First-principles data

rev-vdW-DF2 run on Ru(acac)2(CO)2 adsorbed on Ru(10-15) precovered with 5.9 Al per nm², 1.69 nm² cell, acac: acetylacetonate finished: shortest bond from adsorbate Ru to surface Ru = 2.59 Å, shortest bond from adsorbate O to surface Al = 1.78 Å, shortest bond from adsorbate C to surface Al = 2.44 Å, shortest bond from adsorbate C to surface Ru = 2.06 Å, longest C-C bond length within the adsorbate = 1.51 Å, longest C-O bond length within the adsorbate = 1.45 Å